Calculated properties

formula, symmetry, method, Zr 4d projected DOS at the Fermi level (states/eV per Zr atom), Ti 3d projected DOS at the Fermi level (states/eV per Ti atom), In 5s projected DOS at the Fermi level (states/eV per In atom), In 5p projected DOS at the Fermi level (states/eV per In atom)
Zr3Ti2In3, No. 193, DFT (r2SCAN), 0.87, 0.85, 0.005, 0.16